First-principles data

Formula; Space group; Method; Formation enthalpy [eV atom⁻¹]
TiTaRu₂; P4/mmm, #123; MACE-MPA-0 (machine-learned potential); -0.56